We ran r2SCAN+rVV10 on a sheet of SnMoSe3Te (Pm) (1 layer) and found that its cleavage energy is 0.34 J/m².

When a two-dimensional crystal of Sc$_{2}$CF$_{2}$ (P-3m1, No. 164) (4L) is calculated with rVV10, the cleavage energy is 0.48 J/m².